DFT results

Formula  Space group  System  Method  Remark  Core-level Zr 3d binding-energy shift (relative to the perfect crystal) [eV]
monoclinic ZrO2  P21/c  Be on Zr's site, charge -2, atom: Zr with 7 O at 2.03 to 2.32 Å and 1 Be at 2.63 Å, 2.6 Å from the defect  PBEsol ΔSCF on r²SCAN geometries  such values missed their lab check, which had only other elements  -0.31